Calculated properties

Crystal  Case  Functional  Remark  Ionisation energy [eV]
Bi$_{2}$Sb$_{2}$SeTe$_{5}$  2D sheet, +0.75% uniaxial strain along a shortest lattice vector  RPBE  -  5.10
PtTe$_{2}$  2D sheet  GGA-PBEsol  -  4.76
ordered GaSe$_{0.5}$S$_{0.5}$  2D sheet  r²SCAN  doubtful  6.35
InCl  sheet  revPBE  -  5.27
GeSSe  sheet, -1.5% biaxial strain in its plane  LAK  doubtful  6.34
SrSnF2I2  sheet, on the lattice of CaSnF2I2  GGA-PBEsol  doubtful  6.04
WS$_{2}$  2D sheet, -1% biaxial strain in its plane  GGA-PBE  -  5.67
W2SSe3  sheet, +3% uniaxial strain in its plane, at right angles to a shortest lattice vector  GGA-PBE  doubtful  5.12
ZrSnSe$_{4}$  2D sheet  HSE  -  6.33
BiSbI6  sheet, +2% uniaxial strain along a shortest lattice vector  r²SCAN  -  6.58
HfSSe  sheet  LDA  -  5.91
InS  2D sheet  GGA-PBE  -  6.34
Ge$_{2}$PBr  2D sheet, +1% biaxial strain in its plane  optB88-vdW  -  5.75
MnBi2Te4  sheet  HSE  -  5.40
WMoSe$_{3}$Te  2D sheet  GGA-PBEsol  doubtful  5.32
HfSe$_{2}$  2D sheet  GGA-PBEsol  -  5.47
InSe  2D sheet  HSE  -  6.50
SnO$_{2}$  2D sheet, +2% uniaxial strain in its plane, at right angles to a shortest lattice vector  GGA-PBE  -  8.27
Hf3S4Se2  sheet, +0.75% biaxial strain in its plane  GGA-PBE  -  6.01
Mo2SeS3  sheet  RPBE  doubtful  5.45
GeBi2Te4  sheet, -1% uniaxial strain along a shortest lattice vector  GGA-PBEsol  doubtful  4.63
ordered Hf$_{0.4}$Zr$_{0.6}$S$_{2}$  2D sheet  r²SCAN  -  6.78
Sb$_{2}$SeTe$_{2}$  2D sheet, -1.5% biaxial strain in its plane  PBE+D3  doubtful  5.36
ZrS2  sheet  GGA-PBEsol  -  6.46
GaCl$_{3}$  2D sheet, on the lattice of ScCl3  HSE  -  9.12
BaSb2Te4  sheet, on the lattice of PbSb2Te4  GGA-PBEsol  -  5.24
Ge4SSeTe2  nanosheet, biaxially strained in plane by +2%  rev-vdW-DF2  -  4.69
Bi$_{2}$Se$_{2}$Te  2D sheet, -2% biaxial strain in its plane  HSE06@PBE  -  6.16
SnPtTe$_{4}$  2D sheet, +3.6% biaxial strain in its plane  GGA-PBEsol  -  4.98
AgBP$_{2}$S$_{6}$  2D sheet, +0.75% biaxial strain in its plane  GGA-PBEsol  -  5.79
LiBiBr4  sheet, +0.5% biaxial strain in its plane  GGA-PBEsol  -  6.98
GeSb2Te4  sheet, -0.5% uniaxial strain in its plane, at right angles to a shortest lattice vector  HSE06@PBE  doubtful  4.67